DFT results

Task: estimate the PBEsol result for tetragonal Al₄RhScSn in P4/mmm.
Answer: density of states N(E) averaged over approximately EF ± 0.2 eV 0.340 states/eV per atom

Q: What does revTPSS give for orthorhombic Al₃CoNi in Imm2 (+1% biaxial strain in the (100) plane)?
A: The density of states N(E) averaged over approximately EF ± 0.2 eV is 0.622 states/eV per atom.

Task: estimate the HSE06 result for NbGe2 in I4/mmm.
Answer: density of states N(E) averaged over approximately EF ± 0.2 eV 0.252 states/eV per atom and ⟨vF⟩ 8.433 10⁵ m/s

Q: What does SCAN+rVV10 give for tetragonal Li₈Pt in I4/mmm (-2.4% biaxial strain in the (001) plane)?
A: The density of states N(E) averaged over approximately EF ± 0.2 eV is 0.384 states/eV per atom.

Task: estimate the PBEsol result for tetragonal yttrium dicarbide (-2% uniaxial strain along [110]).
Answer: density of states N(E) averaged over approximately EF ± 0.2 eV 0.246 states/eV per atom, ⟨vF⟩ 9.507 10⁵ m/s, E(ε) − E(0) 4.704 meV per atom and uniaxial stress (tension positive) -5.048 GPa

Q: What does mBEEF give for Sc4Au3Cu in P4/mmm (+0.75% biaxial strain in the (001) plane)?
A: The density of states N(E) averaged over approximately EF ± 0.2 eV is 0.621 states/eV per atom.

Q: What does rev-vdW-DF2 give for 1T-niobium(IV) sulfide (+2.4% uniaxial strain along [1-100])?
A: The density of states N(E) averaged over approximately EF ± 0.2 eV is 0.610 states/eV per atom, the ⟨vF⟩ is 4.424 10⁵ m/s, the E(ε) − E(0) is 4.607 meV per atom and the uniaxial stress (tension positive) is 3.336 GPa.

Q: What does PBEsol+SOC give for tetragonal diiron carbide in I4/mcm?
A: The density of states N(E) averaged over approximately EF ± 0.2 eV is 0.897 states/eV per atom, the largest local spin magnetic moment μ_spin is 1.690 μB and the max. abs. orbital moment on a single atom is 0.028 μB.

Q: What does MS-PBEl give for orthorhombic Fe₃MnNiPd₃ in Pmm2 (at 8 GPa)?
A: The density of states N(E) averaged over approximately EF ± 0.2 eV is 0.556 states/eV per atom, the spin polarisation near the Fermi level is -48.11 % and the largest local spin magnetic moment μ_spin is 3.765 μB.

Task: estimate the vdW-DF2 result for tetragonal AlMgPd₆ in P4/mmm.
Answer: density of states N(E) averaged over approximately EF ± 0.2 eV 1.038 states/eV per atom

Task: estimate the r2SCAN+rVV10 result for tetragonal CuNi₆Os in P4/mmm.
Answer: density of states N(E) averaged over approximately EF ± 0.2 eV 1.149 states/eV per atom

Task: estimate the LDA result for cubic CoGeIrMo in F4̄3m.
Answer: density of states N(E) averaged over approximately EF ± 0.2 eV 0.754 states/eV per atom and ⟨vF⟩ 2.322 10⁵ m/s